Computed values

elementary step SiIN(C(CH₃)(NCH₃))(CH₃)* → SiI* + Me-amd* over Si-terminated RhSi(011) (structure type MnP, b < a < c setting), Me-amd: N,N'-dimethylacetamidinate by harmonic transition-state theory on rev-vdW-DF2 (remark: this method missed its lab check on barriers; a lower minimum than the products' lies just after the saddle) => lg(k_rev/s⁻¹) at 300 °C, site-normalised, unit coverages 10.8
*SiH₄ → *SiH₃ + *H on Ru(0001) predosed with silicon to 11.8 atoms nm⁻², 1.02 nm² cell by harmonic transition-state theory on rev-vdW-DF2 (remark: this method missed its lab check on clean surfaces' barriers; the surface itself rearranges; the layer rearranges into a lower form than its reference; the layer has a lower arrangement that the search missed) => lg(k_rev/s⁻¹) at 300 °C, site-normalised, unit coverages -1.8
the reaction Al(CH3)2F* → Al(CH3)2* + F* on W(110) by harmonic transition-state theory on RPBE//rev-vdW-DF2 => lg(k_rev/s⁻¹) at 300 °C, site-normalised, unit coverages 11.5, log10 of the probability of reaction per surface impingement from the gas at 300 °C -2.0
cleavage of adsorbed Si₂H₆ into 2 surface-bound SiH₃ fragments on the silicon-terminated (011) surface of IrSi (unit cell with b < a < c) by harmonic transition-state theory on RPBE//rev-vdW-DF2 (remark: it probably has a faster way to split; only an estimate, as no saddle converged; further bonds break past the saddle) => lg(k_rev/s⁻¹) at 300 °C, site-normalised, unit coverages -11.7, log10 of the probability of reaction per surface impingement from the gas at 300 °C -12.6
reaction Br2* → 2 Br* on Mo/Si-terminated tetragonal MoSi2(110) by harmonic transition-state theory on optB88-vdW//rev-vdW-DF2 (remark: the same calculation in rev-vdW-DF2 missed its lab check on barriers; no saddle, as the path falls straight to the products; a reactant or product has no intact minimum) => lg(k_rev/s⁻¹) at 300 °C, site-normalised, unit coverages 5.4
AlH₂Br(ads) → AlHBr(ads) + H(ads) on Al-terminated γ-TiAl(110) by harmonic transition-state theory on optB88-vdW//rev-vdW-DF2 (remark: the same calculation in rev-vdW-DF2 missed its lab check on barriers) => lg(k_rev/s⁻¹) at 300 °C, site-normalised, unit coverages 9.1, log10 of the probability of reaction per surface impingement from the gas at 300 °C 0.0
decomposition of chemisorbed or physisorbed BBB to surface-bound B2 and B on Al/Co-terminated CoAl(110) by harmonic transition-state theory on RPBE//rev-vdW-DF2 (remark: the surface itself rearranges; the saddle has no imaginary mode on a rigid slab) => lg(k_rev/s⁻¹) at 300 °C, site-normalised, unit coverages 10.2
reaction Mo((CH3)3CN)* → Mo(CH3C(CH2)(CH3)N)* + H* on Mo(110) by harmonic transition-state theory on r²SCAN+rVV10//rev-vdW-DF2 (remark: the same calculation in rev-vdW-DF2 missed its lab check on barriers; the barrier may be too low, as DFT didn't follow the whole path) => lg(k_rev/s⁻¹) at 300 °C, site-normalised, unit coverages 3.1